First-principles data

[PBEsol] the Σ65 (740)[001] symmetric tilt grain boundary in diamond-cubic Si (remark: from thin grains and few k-points, so it can be tenths of an eV off): theoretical band-gap energy = 0.59 eV